DFT results

Calculations on La2ZnS4 (Pnma) (at 300 K) with r2SCAN+rVV10 yield a cubic forces at classical thermal displacements percent of harmonic of 21, a four phonon percent of heat carrying phonons scattering of 10 and a tunnelling percent of conductivity of 9.
With r2SCAN+U, we obtain for manganese(II) tetraborate (MnB4O7) (Cmcm) (at 300 K) a cubic forces at classical thermal displacements percent of harmonic of 10, a four phonon percent of heat carrying phonons scattering of 3 and a tunnelling percent of conductivity of 2.
Calculations on RbDyZnTe3 (Cmcm) (at 300 K) with r2SCAN+rVV10 yield a cubic forces at classical thermal displacements percent of harmonic of 22, a four phonon percent of heat carrying phonons scattering of 12 and a tunnelling percent of conductivity of 7.
With r²SCAN, we obtain for SmCrS3 (Pnma) (at 600 K) a cubic forces at classical thermal displacements percent of harmonic of 22, a four phonon percent of heat carrying phonons scattering of 9 and a tunnelling percent of conductivity of 12.